undoped tetragonal HfO₂ (P42/nmc) with charge-uncompensated vacancies on 3.12% of O sites (Hf₃₂O₆₂ supercell, cell shape and volume relaxed to zero stress) was studied in r2SCAN+rVV10 (remark: not checked against measurements), where its shortest cell edge in the pseudocubic setting equals 5.039 Å, its second-longest pseudocubic lattice parameter equals 5.039 Å and its long-axis lattice parameter of the pseudocubic cell equals 5.169 Å.